Computed values

## C12H8AgN2O4 [P21/c]
r2SCAN+rVV10 shifted to the HSE06 gap results
refractive index in the long-wavelength limit: 1.89
ion-clamped dielectric constant: 3.56
refractive index at 589 nm: 2.11
birefringence in the long-wavelength limit: 0.319
birefringence at 589 nm: 0.619
lowest photon energy with direct absorption coefficient α_dir ≥ 1 μm⁻¹: 2.30 eV

## TiFeSn [Pnma]
r2SCAN results
logarithmic volume derivative of the magnetic moment: 1.38
bulk modulus: 98.6 GPa

## Pd12Sn3Y [P4/mmm]
r2SCAN results
minimum palladium–tin bond distance d_min: 2.81 Å
closest Pd–Pd contact distance: 2.82 Å
minimum yttrium–palladium bond distance d_min: 2.85 Å

## Mg(NH3)2I2 [C2/m]
r2SCAN+rVV10 results
elastic stiffness constant C11: 24.7 GPa
elastic stiffness constant C12: 12.6 GPa
elastic stiffness constant C13: 9.7 GPa
elastic stiffness constant C22: 23.7 GPa
elastic stiffness constant C23: 9.8 GPa
elastic stiffness constant C33: 38.1 GPa

## MgMn2O8P2 [Amm2]
r2SCAN+U results
energy above the convex hull: 80 meV per atom
ρ: 3.64 g/cm3

## Na3Ba2SrBiSb2 [Amm2]
r2SCAN + spin-orbit coupling results
valence-band spin splitting Δv: 0.00 meV
spin-splitting parameter α of the valence band: 0.06 eV Å
energy separation of the spin-split conduction bands: 0.00 meV
spin-splitting coefficient α for conduction electrons: 0.05 eV Å

## CrRh4Zn3 [P4/mmm]
r2SCAN results
average Bader charge of Cr: 1.02 e
average Bader charge of Rh: -0.58 e
average Bader charge of Zn: 0.43 e

## NpRb3Se6Sr2 [C2/m]
r2SCAN+rVV10 results
energy above the convex hull: 25 meV per atom
cohesive energy Ec: 4.05 eV per atom
ρ: 4.83 g/cm3
formation enthalpy with spin-orbit coupling: -1.762 eV per atom